## the gas-phase dissociative electron attachment e⁻ + TeOF4 → TeF4⁻ + O
CCSD(T)//ωB97X-D3(BJ) results
remark: not checked against measurements
thermochemical threshold at 0 K: 0.11 eV

## AlN(10$\bar{1}$0) surface with every topmost Al capped by one OH and every topmost N by one H, Hf atom (bonded to 4 Cl, and to 2 O of the surface) of intact adsorbed HfCl4, surface coverage 1.08 nm⁻²
r²SCAN+rVV10 results
remark: the surface is metastable, as it has a lower form
shortest Hf–Cl bond length: 2.35 Å
longest Hf–Cl bond length: 2.49 Å
Hf–O bond length to the surface: 2.23 Å
Δz above the uppermost heavy atom of the adsorbate-free surface: 1.7 Å

## loss of one H atom from adsorbed Ir(CH$_2$CHCH$_2$)$_3$ to the Ir(111) surface, leaving Ir(CH$_2$CHCH$_2$)$_2$(CH$_2$CCH$_2$)* and H*
optB88-vdW//rev-vdW-DF2 results
remark: this method puts whole depositions too far uphill
reaction energy at infinite separation of the adsorbed species: -2.76 eV

## gas-phase ion-pair formation e⁻ + Sn(allyl)Me3 → SnMe3⁺ + allyl⁻ + e⁻
r²SCAN-D4//ωB97X-D3(BJ) results
remark: not checked against measurements
thermochemical threshold at 0 K: 8.08 eV

## densified amorphous SiO2, one CH4 molecule, at one cell's bottleneck, in a ring of 7 Si and 7 O atoms, centred 1.84 Å from the nearest atom of the undisturbed glass, closest contact H to O 1.82 Å, at the transition state
r²SCAN+rVV10 results
remark: the glass is a bond-switching model
net AIM charge on the molecule: -0.02 e
max. bond length (molecule): 1.080 Å
displacement of the most displaced atom of the amorphous host: 0.77 Å
host strain energy: 1.45 eV

## the reaction CO* → C* + O* on Mo(110) precovered with 8.9 C per nm², 1.12 nm² cell
rev-vdW-DF2 results
remark: this method missed its lab check on clean surfaces' barriers; the layer has a lower arrangement that the search missed; the surface itself rearranges; the layer rearranges into a higher form than its reference, and a lower one may exist; may include a further rebuilding of the surface
difference in gas-referenced transition-state energy between the covered and clean surfaces (covered − clean): -0.46 eV

## CoAl (space group Pm-3m), interstitial O, most stable site, O next to 2 Co and 4 Al
r²SCAN results
remark: run without spin, though r2SCAN would give the crystal moments
nearest O–Co separation: 1.81 Å
nearest O–Al separation: 1.99 Å
distance between the O atom and the closest Co site of the perfect lattice: 1.41 Å

## clean Si(001)-2×1, with one Sb atom in the nearest like top site that isn't bonded to the site, reaction AsH3(g) → AsH2* + H* (dissociative adsorption) at the two atoms of one dimer (bare Si and bare Si), 2.36 nm² cell
HSE06-D3(BJ)//r²SCAN+rVV10 results
remark: r2SCAN+rVV10 missed its lab check on barriers
surface reaction barrier from the adsorbed reactant, E$_{act}$: 0.61 eV
E$_{TS}$ relative to separated reactants: -0.54 eV
E$_a$,rev: 2.13 eV

## dissociative electron attachment to gas-phase TaCl$_3$Br yielding TaCl$_2$Br⁻ + Cl
CCSD(T)//ωB97X-D3(BJ) results
remark: not checked against measurements
thermochemical threshold at 0 K: 2.88 eV

## bare W(110), reaction SiMe3(NHSiMe3) → C6H18NSi2* + H* (by C-H scission; SiMe3(NHSiMe3) = hexamethyldisilazane), 1.13 nm² cell
r²SCAN+rVV10 results
remark: this method missed its lab check on barriers
E$_{TS}$ − E$_{IS}$, with the adsorbed state as initial state (IS): 0.24 eV
E$_{TS}$ relative to the separated reactants: -0.78 eV

## Al adatom on Al-terminated D513 Cu2Al3(0001), surface atoms displaced to the lowest-energy structure found in the as-cut cell
r²SCAN results
remark: not checked against measurements; this form of the face wouldn't be stable in equilibrium
Vineyard effective frequency: 43 THz
saddle-point unstable-mode frequency (absolute value): 1.1 THz

## loss of one H atom from adsorbed CCHCHCHCHO to the Rh(211) surface, leaving CCHCHCHCO* and H*
rev-vdW-DF2 results
remark: not checked against measurements
reaction energy at infinite separation of the adsorbed species: -0.29 eV